We ran ωB97M-V/SMD//B3LYP-D4 on Si–Br bond cleavage in SiH3-Br by HF2⁻ in aqueous solution (associative pathway, 3 additional explicit waters, etchant concentration 1 mol/L) (remark: this method missed its lab check; rough, as its top isn't a saddle) and found that its maximum Gibbs energy rise from the reactants or any minimum to a later transition state at 25 °C is 23.9 kJ mol⁻¹, its log10 of the pseudo-first-order Eyring rate constant per bond in s⁻¹ at 25 °C and 1 mol/L etchant is 8.6 and its log_10 of the per-bond second-order Eyring rate constant (M⁻¹ s⁻¹) at 25 °C in the dilute limit is 8.6.
When the aqueous cleavage of the Si-O bond of Si(CH2CH2CF3)(CH3)2-OSiH3 (a cluster model of a silylated oxide or low-k film) by HF2⁻ (3 further explicit waters, etchant at 1 mol/L, an alternative to the lowest path found, direct path with no adduct) is calculated with ωB97M-V/SMD//B3LYP-D4 (remark: this method missed its lab check), the maximum Gibbs energy rise from the reactants or any minimum to a later transition state at 25 °C is 88.9 kJ mol⁻¹.
When the cleavage of the Sc–O bond by HF in water for the ScCl2(H2O)-OSc(OH)2(H2O) cluster model of Sc2O3 (pathway with the entering group first bound to the metal, at 1 M etchant with 3 more explicit waters) is calculated with ωB97M-V/SMD//B3LYP-D4 (remark: this method missed its lab check; the metal has fewer neighbors than in many solids, so may react far more easily than its film; the metal may hold too few waters; ωB97M-V's barriers on metals are below measured ones; forms with a further bridge, which can be much lower, were left out), the maximum Gibbs energy rise from the reactants or any minimum to a later transition state at 25 °C is 57.2 kJ mol⁻¹ and the log10 of the pseudo-first-order Eyring rate constant per bond in s⁻¹ at 25 °C and 1 mol/L etchant is 2.8.
We ran ωB97M-V/C-PCM//B3LYP-D4 on the aqueous cleavage of the Si-O bond of Si(OH)3-OC2H5 (a cluster model of deposited SiO2) by water (helped by H3PO4) (microsolvated by 3 extra waters, 1 mol/L etchant, associative route, not the most favorable path found) (remark: this method missed its lab check) and found that its maximum Gibbs energy rise from the reactants or any minimum to a later transition state at 25 °C is 88.0 kJ mol⁻¹.
When the aqueous oxidation of the Si-Si bond of SiH2F-SiH3 (a cluster model of silicon) by H2O2 with F⁻ (3 further explicit waters, etchant at 1 mol/L, its parts already together, multistep oxidation) is calculated with PBE0-D3(BJ)/SMD//B3LYP-D4 (remark: this method missed its lab check), the activation free energy at 25 °C (largest rise from the reactants or any earlier minimum, on or off the pathway) is 40.2 kJ mol⁻¹ and the log10(k_Eyring/s⁻¹) per bond at 25 °C with 1 mol/L pre-associated etchant is 5.7.
We ran LC-ωPBE-D3(BJ)/SMD//B3LYP-D4 on the reaction of the HF2⁻ anion with GeH2(SiH3)–SiH3 (model compound for SiGe) that cleaves the Ge–Si linkage in water (no further explicit waters, etchant at 1 mol/L, direct path with no adduct) (remark: this method missed its lab check; with so few waters the barrier may be far off; ωB97M-V's barriers for Ge and SiGe are far above those from measured etch rates) and found that its maximum Gibbs energy rise from the reactants or any minimum to a later transition state at 25 °C is 154.5 kJ mol⁻¹ and its log10 of the pseudo-first-order Eyring rate constant per bond in s⁻¹ at 25 °C and 1 mol/L etchant is -14.3.
We ran ωB97M-V/SMD//B3LYP-D4 on the aqueous cleavage of the Si-H bond of Si(SiH3)F2-H (a cluster model of silicon) by water (helped by NH3) (3 further explicit waters, etchant at 1 mol/L, associative path) (remark: this method missed its lab check) and found that its maximum Gibbs energy rise from the reactants or any minimum to a later transition state at 25 °C is 62.4 kJ mol⁻¹, its log10 of the pseudo-first-order Eyring rate constant per bond in s⁻¹ at 25 °C and 1 mol/L etchant is 1.9 and its log_10 of the per-bond second-order Eyring rate constant (M⁻¹ s⁻¹) at 25 °C in the dilute limit is 5.7.
We ran LC-ωPBE-D3(BJ)/SMD//B3LYP-D4 on the oxidative reaction between the HO2⁻ ion and the Si–H bond of SiH(SiH3)2–H (a molecular model of silicon) in aqueous medium (without extra explicit H₂O, c(etchant) = 1 mol/L, stepwise oxidation route) (remark: this method missed its lab check; with so few waters the barrier may be far off) and found that its maximum Gibbs energy rise from the reactants or any minimum to a later transition state at 25 °C is 78.5 kJ mol⁻¹ and its log10 of the pseudo-first-order Eyring rate constant per bond in s⁻¹ at 25 °C and 1 mol/L etchant is -1.0.
When the aqueous cleavage of the Zn-S bond of Zn(OH)(H2O)2-SH (a cluster model of ZnS) by HBr (3 further explicit waters, etchant at 1 mol/L, its parts already together, direct path with no adduct) is calculated with LC-ωPBE-D3(BJ)/SMD//B3LYP-D4 (remark: this method missed its lab check; the metal has fewer neighbors than in many solids, so may react far more easily than its film; the metal may hold too few waters; ωB97M-V's barriers on metals are below measured ones), the activation free energy at 25 °C (largest rise from the reactants or any earlier minimum, on or off the pathway) is 67.8 kJ mol⁻¹ and the log10(k_Eyring/s⁻¹) per bond at 25 °C with 1 mol/L pre-associated etchant is 0.9.
When the aqueous cleavage of the Zn-O bond of Zn(OH)(H2O)2-OSn(OH)3 (a cluster model of an oxide of In, Ga, Zn or Sn, such as IGZO or ITO) by H2O2 (keeping its O-O bond) (pathway with the entering group first bound to the metal, at 1 M etchant with 3 more explicit waters) is calculated with ωB97M-V/C-PCM//B3LYP-D4 (remark: this method missed its lab check; the metal has fewer neighbors than in many solids, so may react far more easily than its film; the metal may hold too few waters; ωB97M-V's barriers on metals are below measured ones; forms with a further bridge, which can be much lower, were left out), the maximum Gibbs energy rise from the reactants or any minimum to a later transition state at 25 °C is 39.6 kJ mol⁻¹ and the log10 of the pseudo-first-order Eyring rate constant per bond in s⁻¹ at 25 °C and 1 mol/L etchant is 5.9.
We ran ωB97M-V/SMD//B3LYP-D4 on the aqueous cleavage of the Ge-O bond of Ge(OH)3-OGe(OH)3 (a cluster model of GeO2) by HF (no further explicit waters, etchant at 1 mol/L, associative path) (remark: this method missed its lab check) and found that its maximum Gibbs energy rise from the reactants or any minimum to a later transition state at 25 °C is 73.8 kJ mol⁻¹, its log10 of the pseudo-first-order Eyring rate constant per bond in s⁻¹ at 25 °C and 1 mol/L etchant is -0.1 and its log_10 of the per-bond second-order Eyring rate constant (M⁻¹ s⁻¹) at 25 °C in the dilute limit is 1.7.
When the aqueous oxidation of the Si-As bond of SiH2(OH)-AsH2 (a cluster model of arsenic-doped silicon) by H2O2 with HCl (stepwise oxidation by 1 molar preassociated etchant with 3 added explicit waters) is calculated with ωB97M-V/SMD//B3LYP-D4 (remark: this method missed its lab check), the maximum Gibbs energy rise from the reactants or any minimum to a later transition state at 25 °C is 89.1 kJ mol⁻¹ and the log10(k_Eyring/s⁻¹) per bond at 25 °C with 1 mol/L pre-associated etchant is -2.8.
When the rupture of the Si–N linkage of Si(NHSiH3)(NH2)2–NH2 (a molecular model of silicon nitride) by H3PO4 and H3O⁺ acting together in water (3 additional explicit water molecules, 1 M preassociated etchant, alternative associative pathway, not the lowest path found) is calculated with ωB97M-V/C-PCM//B3LYP-D4 (remark: this method missed its lab check; ωB97M-V's Si-N barriers are far below those from measured etch rates), the maximum Gibbs energy rise from the reactants or any minimum to a later transition state at 25 °C is 33.9 kJ mol⁻¹.
When the aqueous cleavage of the Si-C bond of Si(OH)2-CH2 in the ring Si(OH)2CH2(SiH2CH2) (a cluster model of SiC or SiCO) by HF (associative pathway, 3 additional explicit waters, etchant concentration 1 mol/L) is calculated with LC-ωPBE-D3(BJ)/SMD//B3LYP-D4 (remark: this method missed its lab check), the maximum Gibbs energy rise from the reactants or any minimum to a later transition state at 25 °C is 103.4 kJ mol⁻¹ and the log10 of the pseudo-first-order Eyring rate constant per bond in s⁻¹ at 25 °C and 1 mol/L etchant is -5.3.
We ran r2SCAN-D4/SMD//B3LYP-D4 on the reaction of the HF2⁻ anion with Si(NH2)3–NHBH2 (model compound for SiBN) that cleaves the Si–N linkage in water (associative pathway, 3 additional explicit waters, etchant concentration 1 mol/L) (remark: this method missed its lab check; probably overstates the barrier, as another protonated group would leave first; ωB97M-V's Si-N barriers are far below those from measured etch rates) and found that its activation free energy at 25 °C (largest rise from the reactants or any earlier minimum, on or off the pathway) is 75.8 kJ mol⁻¹ and its log10 of the pseudo-first-order Eyring rate constant per bond in s⁻¹ at 25 °C and 1 mol/L etchant is -0.5.
We ran r2SCAN-D4/SMD//B3LYP-D4 on the oxidation of the Ge-Ge bond in the GeH2(GeH3)-GeH3 cluster (a model for germanium) by H2O2 in the presence of F⁻ in aqueous medium (3 extra explicit H2O, preassociated etchant at 1 mol/L, concerted oxidation) (remark: this method missed its lab check; another saddle is lower in this method; ωB97M-V's barriers for Ge and SiGe are far above those from measured etch rates) and found that its maximum Gibbs energy rise from the reactants or any minimum to a later transition state at 25 °C is 127.4 kJ mol⁻¹ and its log10(k_Eyring/s⁻¹) per bond at 25 °C with 1 mol/L pre-associated etchant is -9.5.